1. CoPd [Pmmn], (100) surface, 6.6 Å film: GGA-PBEsol total magnetic moment per atom 1.1 μB per atom